Calculated properties

crystal	system	method	remark	formation plus migration energy for long-range diffusion, from the lowest-energy site, charge state +1 [eV]
interstitial hydrogen in amorphous indium gallium zinc oxide (In:Ga:Zn = 10:1:1)	177-atom sample no. 6, Fermi level at the conduction band minimum, against ½H2	HSE06 hybrid DFT	a learned potential made the glass; the activation energy is too high, to judge by measurements	-0.36
interstitial H in non-crystalline SnO<sub>2</sub>	mean over samples, Fermi level at the conduction band minimum, against ½H2	HSE06 hybrid DFT	a learned potential made the glass; the activation energy is too high, to judge by measurements on In-Ga-Zn oxides	-0.55
interstitial hydrogen in amorphous indium tin zinc oxide (In:Sn:Zn = 1:1:1)	150-atom sample no. 4, Fermi level at the conduction band minimum, against ½H2	r2SCAN meta-GGA	a learned potential made the glass; the activation energy is too high, to judge by measurements on In-Ga-Zn oxides	-0.37
interstitial hydrogen in amorphous indium hafnium zinc oxide (In:Hf:Zn = 3:1:2)	145-atom sample no. 3, Fermi level at the conduction band minimum, against ½H2	DD-PBE0	a learned potential made the glass; the activation energy is too high, to judge by measurements on In-Ga-Zn oxides	0.65
interstitial hydrogen in amorphous indium gallium oxide (In:Ga = 1:1)	mean over samples, Fermi level at the conduction band minimum, against ½H2	HSE06 (relaxed in HSE06)	a learned potential made the glass; the activation energy is too high, to judge by measurements	0.34
interstitial H in amorphous In-Sn oxide (In:Sn = 9:1)	153-atom sample no. 3, Fermi level at the conduction band minimum, against ½H2	HSE06 (relaxed in HSE06)	a learned potential made the glass; the activation energy is too high, to judge by measurements on In-Ga-Zn oxides	-0.19
interstitial hydrogen in amorphous indium gallium zinc oxide (In:Ga:Zn = 3:2:1)	174-atom sample no. 1, Fermi level at the conduction band minimum, against ½H2	HSE06 hybrid DFT	a learned potential made the glass; the activation energy is too high, to judge by measurements	0.12
interstitial hydrogen in amorphous indium silicon oxide (In:Si = 14:1)	152-atom sample no. 4, Fermi level at the conduction band minimum, against ½H2	HISS	a learned potential made the glass; the activation energy is too high, to judge by measurements on In-Ga-Zn oxides	0.09
interstitial hydrogen in amorphous indium tin zinc oxide (In:Sn:Zn = 4:1:1)	150-atom sample no. 6, Fermi level at the conduction band minimum, against ½H2	HSE06 hybrid DFT	a learned potential made the glass; the activation energy is too high, to judge by measurements on In-Ga-Zn oxides	-0.05
interstitial hydrogen in amorphous indium germanium oxide (In:Ge = 5:1)	155-atom sample no. 3, Fermi level at the conduction band minimum, against ½H2	DD-PBE0	a learned potential made the glass; the activation energy is too high, to judge by measurements on In-Ga-Zn oxides	0.35
interstitial hydrogen in amorphous indium tungsten oxide (In:W = 14:1)	mean over samples, Fermi level at the conduction band minimum, against ½H2	HISS	a learned potential made the glass; the activation energy is too high, to judge by measurements on In-Ga-Zn oxides	0.21
interstitial hydrogen in amorphous indium magnesium oxide (In:Mg = 5:1)	145-atom sample no. 4, Fermi level at the conduction band minimum, against ½H2	HSE06 (relaxed in HSE06)	a learned potential made the glass; the activation energy is too high, to judge by measurements on In-Ga-Zn oxides	-0.04
interstitial H in amorphous In-Si-Zn oxide (In:Si:Zn = 3:1:2)	145-atom sample no. 2, Fermi level at the conduction band minimum, against ½H2	DD-PBE0	a learned potential made the glass; the activation energy is too high, to judge by measurements on In-Ga-Zn oxides	0.82
H interstitial in amorphous InGaZnO<sub>4</sub> (cooling rate 3 K/ps)	168-atom sample no. 1, Fermi level at the conduction band minimum, against ½H2	HSE06 hybrid DFT	a learned potential made the glass; the activation energy is too high, to judge by measurements; corrected for the glass's own relaxation	0.32
interstitial hydrogen in amorphous indium gallium zinc oxide (In:Ga:Zn = 1:2:1)	171-atom sample no. 1, Fermi level at the conduction band minimum, against ½H2	r2SCAN meta-GGA	a learned potential made the glass; the activation energy is too high, to judge by measurements	0.31